Compound & Space group & Case & Theory & Electronic DOS in a window of about ±0.4 eV centered on the Fermi energy [states/eV per atom] \\
\hline
VNi12Sb3 & P4/mmm & Al substituting for Ni (site 5 of 5), 4.17% Al & r2SCAN+rVV10 & 0.778 \\
HfScSb & #129 & Mg incorporated on the Sc sublattice (Mg(Sc)), site fraction 1/8 & r2SCAN+SOC & 0.681 \\